Calculated properties

| compound | case | theory | remark | result |
|---|---|---|---|---|
| amorphous In2O3 | O atom (bonded to 4 In; 3.58 Å from the defect) at interstitial H (charge -1; as a hydroxyl; nearest metals In at 2.4 Å, In at 2.5 Å, In at 2.6 Å, In at 2.8 Å and In at 3.1 Å) | r2SCAN | such values missed their lab check; a learned potential made the glass; the structure isn't a minimum in HSE06; metals trap two of the electrons, and in HSE06 such forms are almost never as stable as charge +1; includes a lasting rearrangement of the glass; the sign means little, as η is near 1 | oxygen-17 quadrupolar coupling C_Q -2.01 MHz; asymmetry ηQ of the quadrupole coupling tensor 0.96 |
| a-InGaZnO (In:Ga:Zn = 4:2:3) | O atom (bonded to 1 In, 2 Ga and 1 Zn at 1.90 to 2.28 Å), quenched, defect-free, sample ID 1 | LAK on r²SCAN geometries | such values missed their lab check; a learned potential made the glass | oxygen-17 quadrupolar coupling C_Q 1.89 MHz |
| amorphous InGaZnO4 | O atom (bonded to 1 Ga and 2 Zn at 1.83 to 1.93 Å), defect-free, quenched sample 4 | LAK on r²SCAN geometries | such values missed their lab check; a learned potential made the glass | oxygen-17 quadrupolar coupling C_Q 4.77 MHz |
| amorphous In-Ga-Zn oxide (In:Ga:Zn = 1:2:1) | O atom (bonded to 1 In, 1 Ga and 1 Zn; 3.87 Å from the defect) at an O vacancy holding one H (charge -1; as H on metal; the missing O was bonded to 3 Ga; nearest metals Ga at 1.4 Å, Zn at 2.0 Å, Ga at 2.3 Å, Zn at 3.0 Å and Ga at 3.2 Å) | LAK on r²SCAN geometries | such values missed their lab check; a learned potential made the glass; metals trap two of the electrons, and in HSE06 such forms are almost never as stable as charge +1 | oxygen-17 quadrupolar coupling C_Q 5.65 MHz |
| a-InGaZnO (In:Ga:Zn = 1:4:1) | O atom (bonded to 3 Ga at 1.85 to 1.92 Å), quenched, defect-free, sample ID 2 | HSE06 on r²SCAN geometries | such values missed their lab check; a learned potential made the glass | oxygen-17 quadrupolar coupling C_Q 4.12 MHz |
| a-InGaZnO (In:Ga:Zn = 1:3:6) | O atom (bonded to 3 Ga and 1 Zn; to 3 Ga without the defect; 3.91 Å from the defect) at an O vacancy (charge +2; the missing O was bonded to 1 Ga and 3 Zn; nearest metals Ga at 2.1 Å, Zn at 2.4 Å, Zn at 2.4 Å, Zn at 2.6 Å and Zn at 2.9 Å) | r2SCAN | such values missed their lab check; a learned potential made the glass; includes a lasting rearrangement of the glass | oxygen-17 quadrupolar coupling C_Q 2.92 MHz; asymmetry ηQ of the quadrupole coupling tensor 0.26 |
| amorphous In-Zn oxide (In:Zn = 1:2) | O atom (bonded to 2 In and 2 Zn; 3.66 Å from the defect) at an O vacancy holding one H (charge +1; as H on metal; the missing O was bonded to 1 In and 3 Zn; nearest metals Zn at 1.6 Å, Zn at 2.3 Å, In at 2.3 Å, Zn at 2.9 Å and Zn at 3.6 Å) | LAK on r²SCAN geometries | such values missed their lab check; a learned potential made the glass; includes a lasting rearrangement of the glass | oxygen-17 quadrupolar coupling C_Q -2.49 MHz |
| a-InGaZnO (In:Ga:Zn = 2:1:3) | O atom (bonded to 2 In, 1 Ga and 1 Zn; 2.73 Å from the defect) at interstitial H (charge +1; as a hydroxyl; nearest metals Zn at 2.3 Å, Zn at 2.4 Å, Ga at 2.5 Å, In at 2.9 Å and In at 2.9 Å) | HSE06 on r²SCAN geometries | such values missed their lab check; a learned potential made the glass | oxygen-17 quadrupolar coupling C_Q 3.54 MHz |
| a-InGaZnO (In:Ga:Zn = 2:2:1) | O atom (bonded to 4 In at 2.12 to 2.26 Å), quenched, defect-free, sample ID 2 | LAK on r²SCAN geometries | such values missed their lab check; a learned potential made the glass | oxygen-17 quadrupolar coupling C_Q -2.83 MHz |
| amorphous In-Ga-Zn oxide (In:Ga:Zn = 4:1:1) | O atom (bonded to 4 In; 3.21 Å from the defect) at interstitial H (charge +1; as a hydroxyl; nearest metals In at 2.6 Å, In at 2.6 Å, In at 2.7 Å, In at 3.2 Å and In at 3.5 Å) | r2SCAN | such values missed their lab check; a learned potential made the glass; the structure isn't a minimum in HSE06 | oxygen-17 quadrupolar coupling C_Q -1.83 MHz; asymmetry ηQ of the quadrupole coupling tensor 0.81 |
| Ga2O3 with an amorphous structure | O atom (bonded to 4 Ga; to 3 Ga without the defect; 3.32 Å from the defect) at an O vacancy (charge +2; the missing O was bonded to 3 Ga; nearest metals Ga at 2.2 Å, Ga at 2.3 Å, Ga at 2.7 Å, Ga at 3.3 Å and Ga at 3.8 Å) | r2SCAN | such values missed their lab check; a learned potential made the glass | oxygen-17 quadrupolar coupling C_Q 1.86 MHz; asymmetry ηQ of the quadrupole coupling tensor 0.83 |
| a-InGaZnO (In:Ga:Zn = 1:3:2) | O atom (bonded to 2 Ga and 1 Zn; 3.31 Å from the defect) at an O vacancy holding one H (charge -1; as H on metal; the missing O was bonded to 1 In, 1 Ga and 1 Zn; nearest metals Zn at 1.5 Å, Ga at 1.6 Å, In at 2.4 Å, Ga at 3.1 Å and Zn at 3.3 Å) | LAK on r²SCAN geometries | such values missed their lab check; a learned potential made the glass; the structure isn't a minimum in HSE06; metals trap two of the electrons, and in HSE06 such forms are almost never as stable as charge +1 | oxygen-17 quadrupolar coupling C_Q 4.88 MHz |
| a-InGaZnO (In:Ga:Zn = 1:1:4) | O atom (bonded to 1 Ga and 3 Zn; 2.86 Å from the defect) at an O vacancy (charge +2; the missing O was bonded to 1 In and 3 Zn; nearest metals Zn at 1.9 Å, Zn at 2.1 Å, In at 2.2 Å, Zn at 2.5 Å and Zn at 3.6 Å) | LAK on r²SCAN geometries | such values missed their lab check; a learned potential made the glass; the sign means little, as η is near 1 | oxygen-17 quadrupolar coupling C_Q 2.89 MHz |
| a-InGaZnO (In:Ga:Zn = 2:1:2) | O atom (bonded to 2 In and 1 Ga; 3.25 Å from the defect) at an O vacancy holding one H (charge +1; as H on metal; the missing O was bonded to 2 In, 1 Ga and 1 Zn; nearest metals Zn at 1.9 Å, In at 2.2 Å, Ga at 2.4 Å, In at 2.6 Å and Zn at 3.1 Å) | HSE06 on r²SCAN geometries | such values missed their lab check; a learned potential made the glass | oxygen-17 quadrupolar coupling C_Q 5.51 MHz |
| amorphous indium zinc oxide with an atomic In:Zn ratio of 1:1 | O atom (bonded to 3 In and 1 Zn; 2.89 Å from the defect) at an O vacancy holding two H (charge 0; as two H on metals; the missing O was bonded to 4 In; nearest metals In at 2.1 Å, In at 2.1 Å, In at 2.3 Å, In at 2.5 Å and In at 3.5 Å) | HSE06 on r²SCAN geometries | such values missed their lab check; a learned potential made the glass; includes a lasting rearrangement of the glass | oxygen-17 quadrupolar coupling C_Q 1.40 MHz |